PtRuO<sub>4</sub> (I4<sub>1</sub>md)
functional: r2SCAN + spin-orbit coupling
orbital moment per Pt atom (M ∥ c): 0.008 Bohr magnetons
orbital moment per Ru atom (M ∥ c): 0.058 Bohr magnetons
Pt orbital moment for magnetization along the a axis: 0.001 Bohr magnetons
Ru orbital moment for magnetization along the a axis: 0.032 Bohr magnetons

FeNi4Cu3 (I4/mmm)
functional: r2SCAN + spin-orbit coupling
orbital moment per Fe atom (M ∥ c): 0.044 Bohr magnetons
Fe orbital moment for magnetization along the a axis: 0.055 Bohr magnetons

SrAg<sub>2</sub>Au<sub>4</sub> (I4/mmm)
functional: r²SCAN
EFG V<sub>zz</sub> (Ag): -0.71 ×10²¹ V/m²

SnHPO<sub>4</sub> (tin(II) hydrogen phosphate) (P2<sub>1</sub>/c), N<sub>O</sub> center, position 4e, fractional coordinates 0.49, 0.08, 0.77, with the crystal's decomposition phases as atomic reservoirs
functional: r2SCAN+rVV10 with HSE06 band edges
remark: further charges may be stable
midgap formation energy: 1.02 eV

FrGdHgSe3 (Cmcm)
functional: r2SCAN+rVV10
EFG V<sub>zz</sub> (Hg): -19.0 ×10²¹ V/m²
EFG asymmetry parameter η at the Hg site: 0.23
Hg NQCC (absolute value): 178 MHz
maximum mercury nuclear quadrupole resonance (NQR) frequency: 89.8 MHz

half-Heusler TaCoSn
functional: HSE06 + spin-orbit coupling
σ/τ at zero doping and T = 900 K: 0.0029 ×10¹⁸ per Ω m s

Hg3Te2Cl2 (I213)
functional: r2SCAN+rVV10
EFG V<sub>zz</sub> (Hg): -50.7 ×10²¹ V/m²
EFG asymmetry parameter η at the Hg site: 0.27
Hg NQCC (absolute value): 474 MHz
maximum mercury nuclear quadrupole resonance (NQR) frequency: 240 MHz

HgCd2Te3 (Cc)
functional: r2SCAN+rVV10
Te a-axis RMS displacement at 298 K: 0.143 Å
Te rms displacement from equilibrium along b, ⟨u_b²⟩^(1/2), at 298 K: 0.141 Å
root-mean-square displacement of tellurium along the c axis at 298 K: 0.143 Å

HgInSBr (P3m1)
functional: r2SCAN+rVV10
EFG V<sub>zz</sub> (Hg): -28.7 ×10²¹ V/m²
EFG asymmetry parameter η at the Hg site: 0.00
Hg NQCC (absolute value): 269 MHz
maximum mercury nuclear quadrupole resonance (NQR) frequency: 134 MHz

Mg<sub>3</sub>TaIr<sub>4</sub> (P4/mmm)
functional: r²SCAN
EFG V<sub>zz</sub> (Ir): -3.03 ×10²¹ V/m²
EFG asymmetry parameter η at the Ir site: 0.45

Ta<sub>5</sub>Ge<sub>3</sub> (I4/mcm), Ge–Ta antisite pair, charge: 0
functional: r²SCAN
energy cost of swapping two nearby atoms: 3.03 eV

TiIrZn<sub>2</sub> (Pmmn), 193Ir Mössbauer effect
functional: r²SCAN
nuclear quadrupole splitting of Ir: -0.85 mm/s
EFG V<sub>zz</sub> (Ir): -5.21 ×10²¹ V/m²
EFG asymmetry parameter η at the Ir site: 0.61